formula & system & method & remark & reactive adsorption energy from the gas (negative if exothermic) [eV] \\
\hline
InMe3 adsorbed on Si0.5Ge0.5(100)-(2×1), with one H on each dimer atom & coverage 0.82 per nm², reacted: split into InCH3 (on Ge) and 2 × CH3 (on Si), 2 In-C bonds opened & rev-vdW-DF2//r2SCAN+rVV10 & not checked against measurements; one random arrangement of the alloy; other products may be lower & -0.90 \\
ZrCl4 on the GaN(0001) surface with 3/4 ML OH and 1/4 ML H2O on the top Ga atoms & coverage 0.95 per nm², reacted: split into ZrCl3 (on O) and Cl (on Ga), 1 Zr-Cl bond opened & RPBE-D3//r2SCAN+rVV10 & not checked against measurements; the slab has an unscreened polarization field; the surface is metastable, as it has a lower form; other products may be lower & -2.23 \\
NO on Si(111) terminated by one CH3 group per surface Si atom & coverage 0.87 per nm², reacted: split into N (on Si) and O (on Si), 1 N-O bond opened & HSE06-D3//r2SCAN+rVV10 & not checked against measurements; other products may be lower & -3.94 \\
GaCl3 precursor or reactant on an unpassivated β-Ga2O3(010) surface & coverage 0.73 per nm², reacted: split into GaCl2 (on Ga and O) and Cl (on Ga), 1 Ga-Cl bond opened & r2SCAN+rVV10 & not checked against measurements; counts from the monomer, though the vapour can be largely dimers; the surface is metastable, as it has a lower form; other products may be lower & -3.92 \\
SiH2I2 adsorbed on bare anatase TiO2(101) & coverage 0.86 per nm², reacted: split into SiH2I (on O and Ti) and I (on Ti), 1 I-Si bond opened & ωB97M-V//r2SCAN+rVV10 & not checked against measurements; other products may be lower & -1.67 \\
acetone adsorbed on α-cristobalite SiO2(101) with 2.4 OSiMe3 and 2.4 OH per nm² & coverage 0.61 per nm², reacted: C4H9O (with CH3 from the surface, on Si) & HSE06-D3//r2SCAN+rVV10 & not checked against measurements; one of several forms of this termination; other products may be lower & -1.72 \\
HfCl4/hydroxylated bixbyite Y2O3(111), bridging OH density 3.1 nm⁻² & coverage 0.52 per nm², reacted: split into HfCl3 (on O and Y) and Cl (on Y), 1 Hf-Cl bond opened & RPBE-D3//r2SCAN+rVV10 & not checked against measurements; other products may be lower & -4.31 \\
WCl5 adsorbed on the Mo(110)(2×1)-O surface with O in threefold hollows at 1/2 ML & coverage 0.89 per nm², reacted: split into WCl4 (on Mo and O) and Cl (on Mo), 1 W-Cl bond opened & rev-vdW-DF2 & not checked against measurements; other products may be lower & -3.26 \\
Ta(NMe2)5 adsorbed on bare Ge(100), with buckled dimers (p(2×2)) & coverage 0.78 per nm², reacted: split into TaC8H24N4 (on Ge) and C2H6N (on Ge), 1 Ta-N bond opened & RPBE-D3//r2SCAN+rVV10 & the same calculation in r2SCAN+rVV10 missed its lab check; other products may be lower & -1.43 \\
SiMe2Cl2 adsorbed on hydroxylated monoclinic ZrO2(-111), with 4.5 bridging OH per nm² & coverage 0.75 per nm², reacted: split into SiC2H6Cl (on O) and Cl (on Zr), 1 Si-Cl bond opened & HSE06-D3//r2SCAN+rVV10 & not checked against measurements; other products may be lower & -2.32 \\
NMe3 adsorbed on Co(0001), with a full layer of H in fcc hollows & coverage 1.19 per nm², reacted: C3H10N (with H from the surface, unbound) & rev-vdW-DF2 & not checked against measurements; other products may be lower & -0.50 \\
hexafluoroacetylacetone (enol) adsorbed on bare amorphous InGaZnO4 & coverage 0.86 per nm², reacted: split into C5HO2F6 (on In and Zn) and H (on O), 1 O-H bond opened & HSE06-D3//r2SCAN+rVV10 & not checked against measurements; one small patch, and a learned potential made the glass; other products may be lower & -2.34 \\
H2S on hydroxylated wurtzite-phase ZnO(0001) carrying 5.6 μ-OH groups per nm² & coverage 0.92 per nm², reacted: split into SH (on Zn) and H (on O), 1 S-H bond opened & ωB97M-V//r2SCAN+rVV10 & not checked against measurements; the slab has an unscreened polarization field; other products may be lower & -1.86 \\
Si2H6 on O-terminated TiN(111), with a full O layer occupying the next N layer's sites & coverage 1.08 per nm², reacted: split into 2 × SiH3 (on O), 1 Si-Si bond opened & vdW-DF2 & not checked against measurements; an idealized termination; other products may be lower & -1.45 \\
iPrOH adsorbed on bare AlN(10-10) & coverage 1.08 per nm², reacted: split into C3H7O (on Al) and H (on N), 1 O-H bond opened & HSE06-D3//r2SCAN+rVV10 & not checked against measurements; other products may be lower & -3.37 \\
SiH4 adsorbed on bare β-Si3N4(0001) & coverage 0.67 per nm², reacted: split into SiH3 (on N and Si) and H (on Si), 1 Si-H bond opened & RPBE-D3//r2SCAN+rVV10 & not checked against measurements; the surface is metastable, as it has a lower form; other products may be lower & -3.49 \\